Calculated properties

Crystal  Symmetry  Case  Theory  Remark  Energy of substitution [eV]
ordered GaP₀.₈₇₅As₀.₁₂₅  P3m1, no. 156  Zn replacing Ga (site 6 of 8), 1 of 24 replaced  DFT (PBEsol)  -  0.74
cristobalite-type PNO  I2₁2₁2₁, no. 24  Si replacing P, 1 of 12 replaced  r2SCAN+D3(BJ)  doubtful: it includes the strain energy of another functional's geometry  -0.01
NaRhSe₂  R3̄m, no. 166  Co replacing Rh, 1 of 7 replaced  r2SCAN meta-GGA  -  0.56
Sc₂Hf₃N₄  P3̄m1, no. 164  Pb replacing Hf (3-fold site), 1 of 12 replaced  r2SCAN meta-GGA  -  3.23